Computed values

According to r²SCAN+rVV10, the band of the antisymmetric Si-O stretch of O bonded to two Si (mixed with the antisymmetric N-C stretch of CH3 bonded to N; rock of CH3 bonded to N; one mode per cell) at the reacting site after the step O-H* + SiMe2(NMe2)2 → O-SiMe(NMe2)2* + CH4 on OH-terminated amorphous SiO₂ (4.1 OH nm⁻²) (1.5 nm² cell) (remark: one small patch, and a learned potential made the glass; the product may have lower forms) has a mean length of the stretching bonds of 1.614 Å, a Cartesian force constant between the bond's two atoms (along the bond) of 26.2 eV/Å² and a share of the named motion in the band of 28 %.
According to HSE06-D3(BJ), the band of the O-H stretch of hydrogen-bonded OH bonded to two Al (the 3rd highest in wavenumber of 3 such; one mode per cell) at the reacting site after the step O-H* + SiMe3Cl → O-SiMe3* + HCl on hydroxylated α-Al₂O₃(0001) slab bearing 15.3 bridging OH per square nanometer of surface (1.4 nm² cell) (remark: the product may have lower forms) has a mean length of the stretching bonds of 0.959 Å.
According to PBEsol, the band of the antisymmetric Si-C stretch of CH3 bonded to Si (mixed with the rock of CH3 bonded to Si; skeletal bend at Si bonded to two C, Cl and N; one mode per cell) at the reacting site after the step N-H* + SiMe3Cl → N-SiMe2Cl* + CH4 on (0001) surface of β-Si₃N₄ bearing 6.0 NH₂ and 6.0 NH per square nanometer (1.5 nm² cell) (remark: the product may have lower forms) has a mean length of the stretching bonds of 1.863 Å.
According to r²SCAN+rVV10, the band of the Hf-O stretch of OH bonded to Hf (one mode per cell) at the reacting site after the step O-H* + HfI4 → O-HfI3* + HI on hydroxylated monoclinic HfO2(-111), with 2.3 terminal OH and 2.3 bridging OH per nm² (1.3 nm² cell) (remark: the product may have lower forms) has a mean length of the stretching bonds of 1.977 Å and a Cartesian force constant between the bond's two atoms (along the bond) of 16.4 eV/Å².
According to r²SCAN+rVV10, the band of the As-H stretch of AsH2 bonded to Si (the higher in wavenumber of 2 such; one mode per cell) at the reacting site after the step AsH3(g) → AsH2* + H* (at neighbouring atoms of two dimers in one row (bare Si and bare Ge)) on clean, 2×1-reconstructed (001) face of silicon (2.4 nm² cell) (remark: the product may have lower forms) has a mean length of the stretching bonds of 1.523 Å and a Cartesian force constant between the bond's two atoms (along the bond) of 16.5 eV/Å².